Calculated properties

With TPSS, we obtain for Ti2Ga [P63/mmc] (+1% uniaxial strain along [11-20]) a near-Fermi-level density of states (DOS, window half-width ≈ 0.2 eV) of 1.187 states/eV per atom. With DFT-PBE, we obtain for lanthanum nickel zinc antimonide (La2NiZnSb4) [#115] a near-Fermi-level density of states (DOS, window half-width ≈ 0.2 eV) of 0.360 states/eV per atom. With rev-vdW-DF2, we obtain for WMo [Pmm2] a near-Fermi-level density of states (DOS, window half-width ≈ 0.2 eV) of 0.544 states/eV per atom. With WC, we obtain for cesium copper bismuth bromide (Cs2CuBiBr6) [#123] (remark: doubtful) a near-Fermi-level density of states (DOS, window half-width ≈ 0.2 eV) of 0.173 states/eV per atom. Calculations on V2Co3Cu3 intermetallic [#12] with DFT-r2SCAN yield a near-Fermi-level density of states (DOS, window half-width ≈ 0.2 eV) of 0.604 states/eV per atom. With DFT (LDA), we obtain for magnesium gold fluoride (MgAuF3) [#221] (using the MgHgF3 cell parameters) a near-Fermi-level density of states (DOS, window half-width ≈ 0.2 eV) of 0.784 states/eV per atom. Calculations on CsCl-type CdAg with optB88-vdW yield a near-Fermi-level density of states (DOS, window half-width ≈ 0.2 eV) of 0.258 states/eV per atom. With DFT (LDA), we obtain for indium antimonide (In3Sb) [#25] (-2.4% biaxial strain parallel to (100)) (remark: doubtful) a near-Fermi-level density of states (DOS, window half-width ≈ 0.2 eV) of 0.497 states/eV per atom, a mean Fermi speed of 8.090 10⁵ m/s and a strain energy per atom of 9.660 meV/atom. With DFT-PBE, we obtain for manganese cadmium zinc oxide (MnCdZn2O4) [#156] a near-Fermi-level density of states (DOS, window half-width ≈ 0.2 eV) of 0.102 states/eV per atom, a near-E_F spin polarization of 67.07 % and a maximum site-projected spin moment of 4.293 μB. With DFT (LDA), we obtain for WMoCu3Al3 intermetallic [#25] (+1.6% strain along the [100] axis, no transverse cell relaxation) a near-Fermi-level density of states (DOS, window half-width ≈ 0.2 eV) of 0.523 states/eV per atom. Calculations on TiTa2Nb2Ru5 intermetallic [#123] with rSCAN yield a near-Fermi-level density of states (DOS, window half-width ≈ 0.2 eV) of 0.831 states/eV per atom. With DFT-PBEsol, we obtain for Mn [#225] a near-Fermi-level density of states (DOS, window half-width ≈ 0.2 eV) of 1.429 states/eV per atom, a mean Fermi speed of 4.129 10⁵ m/s, a VRH shear modulus G of 143.2 GPa, an E_Hill of 372.3 GPa, a C11 of 430.2 GPa and a C12 of 251.3 GPa. Experiment gives Mn (complex cubic, I-43m) a shear modulus of 82.6 GPa (polycrystal). Experiment gives Mn (α, I-43m) a Young's modulus of 198 GPa (polycrystal, 298 K, annealed). Calculations on TiTa3Mo4 intermetallic [#35] (+0.5% biaxial strain parallel to (010)) with DFT-PBEsol yield a near-Fermi-level density of states (DOS, window half-width ≈ 0.2 eV) of 0.909 states/eV per atom, a strain energy per atom of 0.624 meV/atom and an average in-plane normal stress (+ tensile, − compressive) of 1.533 GPa. Calculations on a two-dimensional (2D) nanosheet of titanium telluride (TiTe2) with DFT-PBEsol yield a near-Fermi-level density of states (DOS, window half-width ≈ 0.2 eV) of 0.453 states/eV per atom. Calculations on Pt3SSe5 [#156] with optB88-vdW yield a near-Fermi-level density of states (DOS, window half-width ≈ 0.2 eV) of 0.146 states/eV per atom. Calculations on Heusler TmAu2In [#225] with DFT-PBEsol yield a near-Fermi-level density of states (DOS, window half-width ≈ 0.2 eV) of 2.531 states/eV per atom, a mean Fermi speed of 1.666 10⁵ m/s, a near-E_F spin polarization of -82.32 %, a VRH shear modulus G of 22.29 GPa, an E_Hill of 61.86 GPa and a C11 of 109.5 GPa. With DFT (LDA), we obtain for iron nickel boride (Fe3NiB2) [#42] (-3% [001] uniaxial strain) a near-Fermi-level density of states (DOS, window half-width ≈ 0.2 eV) of 0.841 states/eV per atom, a near-E_F spin polarization of -24.21 % and a maximum site-projected spin moment of 1.941 μB. Calculations on PtCu4 intermetallic [#166] with LDA (VWN) yield a near-Fermi-level density of states (DOS, window half-width ≈ 0.2 eV) of 0.338 states/eV per atom. With DFT-PBE, we obtain for RuRhCo2 [P3m1] a near-Fermi-level density of states (DOS, window half-width ≈ 0.2 eV) of 1.052 states/eV per atom, a mean Fermi speed of 3.634 10⁵ m/s, a near-E_F spin polarization of -6.79 % and a maximum site-projected spin moment of 1.676 μB. With DFT-PBEsol, we obtain for AgCuAl intermetallic [#156] a near-Fermi-level density of states (DOS, window half-width ≈ 0.2 eV) of 0.306 states/eV per atom, a mean Fermi speed of 9.171 10⁵ m/s, a VRH shear modulus G of 39.35 GPa, an E_Hill of 106.5 GPa, a C11 of 176.5 GPa and a C12 of 99.52 GPa. With DFT (LDA), we obtain for Zr4CN2 [I4/mmm] a near-Fermi-level density of states (DOS, window half-width ≈ 0.2 eV) of 0.505 states/eV per atom. With DFT (LDA), we obtain for lead mercury selenide (PbHgSe2) [#123] (at 1.5 GPa) a near-Fermi-level density of states (DOS, window half-width ≈ 0.2 eV) of 0.248 states/eV per atom and a mean Fermi speed of 7.216 10⁵ m/s. With DFT-r2SCAN, we obtain for chromium nickel selenide (CrNiSe2) [#164] (+1.6% strain along the [1-100] axis, no transverse cell relaxation) a near-Fermi-level density of states (DOS, window half-width ≈ 0.2 eV) of 0.308 states/eV per atom, a near-E_F spin polarization of 98.47 % and a maximum site-projected spin moment of 3.036 μB. Calculations on AgGaSn intermetallic [#107] (-1% biaxial strain parallel to (001)) with DFT-PBEsol yield a near-Fermi-level density of states (DOS, window half-width ≈ 0.2 eV) of 0.411 states/eV per atom and an average in-plane normal stress (+ tensile, − compressive) of -0.939 GPa.